crystal	symmetry	case	method	result
orthorhombic ordered Hf0.25Ti0.75N	No. 25	-	PBEsol+DMFT	largest long-lived d-shell local moment in the paramagnetic state 0.111 μB; largest instantaneous d-shell magnetic moment 1.460 μB; quasiparticle mass enhancement factor m*/mb 1.147
FeAl	Pm-3m	-	PBEsol+DMFT	largest long-lived d-shell local moment in the paramagnetic state 0.587 μB; largest instantaneous d-shell magnetic moment 1.729 μB; quasiparticle mass enhancement factor m*/mb 1.735
orthorhombic FeAs2 (iron arsenide)	No. 58	-	PBEsol+DMFT	largest long-lived d-shell local moment in the paramagnetic state 0.302 μB; largest instantaneous d-shell magnetic moment 1.653 μB
Au3VTe4	P-43m	-	PBEsol+DMFT	largest long-lived d-shell local moment in the paramagnetic state 0.116 μB; largest instantaneous d-shell magnetic moment 1.915 μB
orthorhombic WRh intermetallic	No. 51	-	PBEsol+DMFT	largest long-lived d-shell local moment in the paramagnetic state 0.043 μB; largest instantaneous d-shell magnetic moment 1.274 μB; quasiparticle mass enhancement factor m*/mb 1.041
tetragonal V4CoZn intermetallic	No. 123	-	PBEsol+DMFT	largest long-lived d-shell local moment in the paramagnetic state 0.372 μB; largest instantaneous d-shell magnetic moment 1.958 μB; quasiparticle mass enhancement factor m*/mb 1.385
trigonal ordered VTe0.5Se1.5	No. 164	-	PBEsol+DMFT	largest long-lived d-shell local moment in the paramagnetic state 0.941 μB; largest instantaneous d-shell magnetic moment 2.027 μB; quasiparticle mass enhancement factor m*/mb 1.716
cubic TiFeIrZn intermetallic	No. 216	-	PBEsol+DMFT	largest long-lived d-shell local moment in the paramagnetic state 1.042 μB; largest instantaneous d-shell magnetic moment 1.988 μB; quasiparticle mass enhancement factor m*/mb 1.876
trigonal Mo2W2S7Se	No. 156	-	PBEsol+DMFT	largest long-lived d-shell local moment in the paramagnetic state 0.063 μB; largest instantaneous d-shell magnetic moment 1.735 μB
HfVNi2Ge4	P4mm	-	PBEsol+DMFT	largest long-lived d-shell local moment in the paramagnetic state 0.504 μB; largest instantaneous d-shell magnetic moment 1.980 μB; quasiparticle mass enhancement factor m*/mb 1.365
Nb3WCN2	Imm2	-	PBEsol+DMFT	largest long-lived d-shell local moment in the paramagnetic state 0.078 μB; largest instantaneous d-shell magnetic moment 1.650 μB; quasiparticle mass enhancement factor m*/mb 1.067
tetragonal Co2PdSi2 (cobalt palladium silicide)	No. 127	-	PBEsol+DMFT	largest long-lived d-shell local moment in the paramagnetic state 0.115 μB; largest instantaneous d-shell magnetic moment 1.326 μB; quasiparticle mass enhancement factor m*/mb 1.285
cubic Ti3In intermetallic	No. 223	-	PBEsol+DMFT	largest long-lived d-shell local moment in the paramagnetic state 0.254 μB; largest instantaneous d-shell magnetic moment 1.681 μB; quasiparticle mass enhancement factor m*/mb 1.294
L21 InPd2Ti	-	-	PBEsol+DMFT	largest long-lived d-shell local moment in the paramagnetic state 0.279 μB; largest instantaneous d-shell magnetic moment 1.617 μB; quasiparticle mass enhancement factor m*/mb 1.224
HfTiSe2Te2	P3m1	on the lattice of HfZrSe2Te2	PBEsol+DMFT	largest long-lived d-shell local moment in the paramagnetic state 0.112 μB; largest instantaneous d-shell magnetic moment 1.476 μB; quasiparticle mass enhancement factor m*/mb 1.139
monoclinic CrCuSe4 (chromium copper selenide)	No. 10	using the CrAuSe4 cell parameters	PBEsol+DMFT	largest long-lived d-shell local moment in the paramagnetic state 3.246 μB; largest instantaneous d-shell magnetic moment 3.473 μB
trigonal BaV2PdO8 (barium vanadium palladium oxide)	No. 147	ε_biax = +1% in the (11-20) plane	PBEsol+DMFT	largest long-lived d-shell local moment in the paramagnetic state 0.000 μB; largest instantaneous d-shell magnetic moment 1.107 μB
orthorhombic Rh3AsP	No. 24	-	PBEsol+DMFT	largest long-lived d-shell local moment in the paramagnetic state 0.057 μB; largest instantaneous d-shell magnetic moment 1.182 μB; quasiparticle mass enhancement factor m*/mb 1.105
orthorhombic V2O5	No. 59	-	PBEsol+DMFT	largest long-lived d-shell local moment in the paramagnetic state 0.000 μB; largest instantaneous d-shell magnetic moment 1.462 μB
hexagonal ordered Hf0.5Ti0.5Al3	No. 187	-	PBEsol+DMFT	largest long-lived d-shell local moment in the paramagnetic state 0.209 μB; largest instantaneous d-shell magnetic moment 1.677 μB; quasiparticle mass enhancement factor m*/mb 1.083
orthorhombic CoB (cobalt boride)	No. 62	+1.6% (001) biaxial strain, out-of-plane dimension fixed	PBEsol+DMFT	largest long-lived d-shell local moment in the paramagnetic state 0.091 μB; largest instantaneous d-shell magnetic moment 1.414 μB; quasiparticle mass enhancement factor m*/mb 1.296
rhombohedral RuCo2Ni2 intermetallic	No. 166	-	PBEsol+DMFT	largest long-lived d-shell local moment in the paramagnetic state 0.979 μB; largest instantaneous d-shell magnetic moment 1.691 μB; quasiparticle mass enhancement factor m*/mb 2.327
tetragonal WNi2Ag intermetallic	No. 123	-	PBEsol+DMFT	largest long-lived d-shell local moment in the paramagnetic state 0.056 μB; largest instantaneous d-shell magnetic moment 1.032 μB; quasiparticle mass enhancement factor m*/mb 1.258
tetragonal WMn2Pt intermetallic	No. 123	[110] axis strained by +1.6%, remaining dimensions unchanged	PBEsol+DMFT	largest long-lived d-shell local moment in the paramagnetic state 1.128 μB; largest instantaneous d-shell magnetic moment 2.274 μB; quasiparticle mass enhancement factor m*/mb 2.436